Simulation summary

compound; symmetry; case; functional; remark; surface energy [J/m²]
HfMoN2; P-6m2; (11-20) surface, 4.4 Å film; PET-OMat-S (machine-learned potential); -; 1.85
cubic K2SiF6; Fm-3m; (110) surface, 11.4 Å film; PBE; doubtful: it includes the strain energy of another functional's geometry; 0.20
(001) Fe4B3 surface; C2/c; 3.7-Å-thick slab; PET-OMat-S (machine-learned potential); -; 3.40
(101) CuO surface; P42/mmc; 5.1-Å-thick slab; PBE+D3(BJ); doubtful: it includes the strain energy of another functional's geometry; 0.85
(0001) MoSnSi surface; P3212; 9.3-Å-thick slab; r2SCAN; -; 1.29
(11-20) GaAlN2 surface; P3m1; 7.9-Å-thick slab; PBE; -; 1.91
(110) TaP surface; I41md; 7.0-Å-thick slab; PET-MAD-S 1.6+D3(BJ) (machine-learned potential); -; 2.75
(100) PNbS4 surface; I-4; 8.4-Å-thick slab; r2SCAN; doubtful: the cells may differ in a second way, such as a distortion that only some of them made, so their differences needn't come from the stated change; 0.25
gamma-TiCu; P4/nmm; (001) surface, 17.5 Å film; LDA; doubtful: it includes the strain energy of another functional's geometry; 2.83
(100) orthorhombic ZnSiN2 surface; -; 10.5-Å-thick slab; PBEsol; -; 2.09
(010) YIn2GaN4 surface; Cm; 8.9-Å-thick slab; r2SCAN; -; 1.25
(100) NiCu surface; C2/m; 9.9-Å-thick slab; CHGNet 0.3.0 (machine-learned potential); -; 1.58
PtCu; P-6m2; (11-20) surface, 6.8 Å film; PW91; doubtful: it includes the strain energy of another functional's geometry; 2.05
(11-20) Hg4ZnSeTe4 surface; R3m; 6.7-Å-thick slab; r2SCAN; doubtful: it includes the strain energy of another functional's geometry; 0.18
(11-20) TaNbC2 surface; P-6m2; 5.6-Å-thick slab; PBEsol; doubtful: it includes the strain energy of another functional's geometry; 2.30
(100) ScInN2 surface; C2/m; 4.8-Å-thick slab; PBEsol; -; 2.26
In3AlGa2P3As3; P31m; (10-10) surface, 18.5 Å film; PBE+D3(BJ); -; 0.56
RuAuGe2; Pmn21; (100) surface, 7.3 Å film; PW91; doubtful: it includes the strain energy of another functional's geometry; 1.08
(001) Pb2SeTe surface; P-1; 7.3-Å-thick slab; r2SCAN; -; 0.39
(11-20) In2AlSb3 surface; P3m1; 6.8-Å-thick slab; PET-OMAD-S (machine-learned potential); -; 0.47
InGaSb2; Cm; (010) surface, 14.1 Å film; PBEsol; -; 0.43
strontianite (SrCO3); Pnma; (001) surface, 16.8-Å-thick slab; LAK; doubtful: it includes the strain energy of another functional's geometry; 0.78
(110) Fe2PtCo surface; Pmmm; 6.3-Å-thick slab; PBEsol; -; 2.21
(100) MgCd2Zn3O6 surface; C2; 5.1-Å-thick slab; PBE; -; 0.81